wurtzite GaN [P63mc], B on Ga's site next to Zn on Ga's site, charge 0, spin 1/2, about C1 symmetry, nucleus: Ga with 4 N at 1.89 to 1.95 Å, 1.94 Å from the atom with the most spin by PBEsol on HSE06 geometries (remark: the isotropic part lacks core polarization) → isotropic hf interaction constant a of ⁶⁹Ga -78.7 MHz, anisotropic part (A∥ − a_iso)/2 of the ⁶⁹Ga hyperfine interaction 2.80 MHz